Calculated properties

Q: What does transition-state theory on r²SCAN+rVV10 give for the reaction Si-O + HF → Si-F + H-O of one molecule with one Si-O bond in low-k organosilicate glass (SiCOH) with a 2:3 CH3:Si ratio (Si27C18O45H54 supercell) (one bond chosen for a low TS, 1.64 Å long, coordination 3 O + 1 C at the attacked Si and 2 Si at the leaving O, angle at that O 127°) (remark: not checked against measurements; the glass is a bond-switching model; may be several orders of magnitude too high; no tunnelling or back reaction)?
A: The log10 of the rate constant in s⁻¹ (once the molecule is beside the bond, 25 °C) is -4.3 and the log10 of the rate per bond in s⁻¹ (in equilibrium with the gas at 1 bar, 25 °C) is -4.7.

Task: estimate the rev-vdW-DF2 result for an ordered monolayer of the carboxylic acid C7H6O2 (R-COOH → RCOO* + ½ H2, R = phenyl) on W(110) (clean surface) (2-molecule cell, 4.72 molecules/nm²).
Answer: mean number of bonds to the surface 2 per molecule and mean bond length from the molecule's O to the surface's W 2.08 Å

Q: What does HSE06 on r²SCAN+rVV10 geometries give for 2H-WS2 (P63/mmc) with V on 4.17% of the W sites (7.7×10²⁰ cm⁻³) (bulk layered crystal, periodic array of neutral dopants, at the undoped r2SCAN+rVV10 lattice, no spin-orbit coupling) (remark: not checked against measurements)?
A: The shift of the valence band edge on doping (aligned at the host's cores) is 0.136 eV, the spectral weight kept by the valence band edge is 97 %, the share of the valence band edge on V is 7.1 %, the shift of the conduction band edge on doping (aligned at the host's cores) is 0.044 eV, the spectral weight kept by the conduction band edge is 99 % and the share of the conduction band edge on V is 2.1 %.

Q: What does CCSD(T)//ωB97X-D3(BJ) give for the gas-phase DEA reaction XeF2 + e⁻ → XeF + F⁻ (remark: not checked against measurements)?
A: The thermochemical threshold energy at 0 K is -0.82 eV.

Q: What does RPBE on r²SCAN geometries give for dissolved Ag in Ti [P63/mmc] (remark: the same calculation in r2SCAN missed its lab check on differences between solutes)?
A: The equilibrium activation energy of diffusion by vacancies, from its most stable site is 2.60 eV.

Task: estimate the HSE06+rVV10 on r²SCAN+rVV10 geometries result for lone Co atom on a substrate-free h-BN monolayer having a divacancy (relaxed adsorbed position, 70 atoms per periodic cell of the sheet).
Answer: highest filled level relative to the vacuum (on the atom's side) -6.12 eV and lowest empty level relative to the vacuum (on the atom's side) -3.29 eV

Q: What does ωB97M-V/SMD//B3LYP-D4 give for the third intermediate in the aqueous cleavage of the Si-N bond of Si(OH)2F-NHSiH3 (a cluster model of silicon nitride) by OH⁻ (3 further explicit waters, etchant at 1 mol/L, associative path; at this point: adduct)?
A: The Si-N Wiberg bond order (bond to the leaving group) is 0.33, the intrinsic atomic orbital charge on the central Si is 1.86 e and the intrinsic atomic orbital charge on the leaving N is -0.94 e.

Task: estimate the HSE06 result for a vanadium atom occupying a boron lattice site in BN [F-43m] (most stable geometry for each charge state) (remark: not checked against measurements).
Answer: change in formation energy at a hydrostatic volume change of -1.5% (charge -1, Fermi level at the valence band top) 468 meV, change in formation energy at a hydrostatic volume change of +1.5% (charge -1, Fermi level at the valence band top) -458 meV, change in formation energy at -2% biaxial strain in the (001) plane in the most favourable orientation (charge -1, Fermi level at the valence band top) 816 meV, change in formation energy at +2% biaxial strain in the (001) plane in the most favourable orientation (charge -1, Fermi level at the valence band top) -1199 meV and change in formation energy at -1% strain under uniaxial stress along [110] in the most favourable orientation (charge -1, Fermi level at the valence band top) 151 meV

Q: What does PBEsol give for a Zr_C center in 4H-SiC (4H, C k site, +2 charge state, off-center Zr) (remark: from a small supercell, whose images affect the defect strongly)?
A: The on-site force constant of Zr (softest direction) is 10.5 eV/Å², the on-site force constant of Zr (intermediate direction) is 20.3 eV/Å² and the on-site force constant of Zr (stiffest direction) is 36.7 eV/Å².

Q: What does r²SCAN molecular dynamics give for a recoiling Al atom in Al2O3 (corundum structure, bonded to 6 O, 190-atom cell at 0 K, kicked along [1 -0.12 -0.88 -0.05], 38° from pointing at a bonded neighbour, on a line that passes 0.8 Å from the Al atom 2.7 Å ahead, one trajectory after a recoil of 81 eV)?
A: The potential energy over the perfect crystal's (at 3.28 fs) is 8.79 eV, the potential energy over the perfect crystal's (at 4.72 fs) is 16.48 eV, the potential energy over the perfect crystal's (at 7.32 fs) is 25.35 eV, the potential energy over the perfect crystal's (at 10.95 fs) is 36.43 eV, the potential energy over the perfect crystal's (at 16.36 fs) is 24.56 eV and the potential energy over the perfect crystal's (at 24.12 fs) is 40.85 eV.

Task: estimate the optB88-vdW//rev-vdW-DF2 result for the reaction AlH3I* + ScI2* → AlH2I* + ScHI2* on Al/Sc-terminated Al3Sc(111) (remark: the same calculation in rev-vdW-DF2 missed its lab check; a pose with a barely broken bond is lower; the barrier may be too low, as DFT didn't follow the whole path; a lower minimum lies just before the saddle; the top lies below the separated reactants or products).
Answer: activation barrier from the separately adsorbed reactants -0.89 eV

Task: estimate the detailed balance with unit sticking on r²SCAN+rVV10//rev-vdW-DF2 result for AlH2(N(CH3)2) adsorbate on the Al/Ni-terminated (110) surface of NiAl (remark: the same calculation in rev-vdW-DF2 missed its lab check on binding energies).
Answer: log10 of the desorption rate constant in s⁻¹ (200 °C) -10.8, log10 of the desorption rate constant in s⁻¹ (300 °C) -5.8 and log10 of the desorption rate constant in s⁻¹ (400 °C) -2.3